Calculated properties

Crystal & System & Theory & Remark & Reaction energy (each species adsorbed separately) [eV] \\
\hline
reaction Ru(cymene)(chd)* + O* → Ru(cyclo[C(CH(CH3)2)CHCHC(CH2)CHCH])(chd)* + OH* on Ru(0001) & chd: 1,3-cyclohexadiene, cymene: p-cymene & optB88-vdW//rev-vdW-DF2 & this method puts whole depositions too far uphill & -1.92 \\